First-principles data

Cu$_5$Zn$_4$Pb (space group P4/mmm, no. 123)
functional: HISS
calculated E$_g$: 0.00 eV

ordered WSe$_{1.6}$Te$_{0.4}$ (space group P3m1, no. 156)
functional: HSE06 hybrid DFT
remark: doubtful: it includes the strain energy of another functional's geometry
formation energy per atom: -0.21 eV per atom